First-principles data

According to DFT-r2SCAN, CsNaPdH<sub>2</sub> (space group I4mm) has an effective mass of electrons of 0.37 m₀.

At the PET-OMat-S (machine-learned potential) level, Cs2PbZn2Se3S (space group Cm) shows a shear modulus (VRH average) of 12.88 GPa, an aggregate Young's modulus Y (VRH) of 32.36 GPa, a Hill-averaged Poisson ratio of 0.257, a polycrystalline longitudinal sound velocity of 2.761 km/s, a polycrystalline shear wave velocity of 1.580 km/s and an elastic-constant Debye temperature T<sub>D</sub> of 166.0 K.